zinc-blende GaN in F-43m, +3% biaxial strain in the (001) plane / DFT (r2SCAN) / elastic strain energy 16.23 meV atom⁻¹ / ⟨σ$_{∥}$⟩ (tension positive) 7.382 GPa
Mn$_{3}$Ni$_{2}$PtSb$_{3}$ in P3m1, #156 / DFT (PBE) (remark: doubtful: it includes the strain energy of another functional's geometry) / formation energy per atom -0.23 eV/atom
Ge$_{3}$O$_{8}$Si in Cmmm, #65, +1.5% biaxial strain in the (001) plane / DFT (PBE) / volume 9.5 Å³ per atom
CdMgO$_{4}$Zn$_{2}$ in Amm2, #38, +0.8% uniaxial strain along [010] / HSE06@PBE / calculated minimum direct band gap 2.269 eV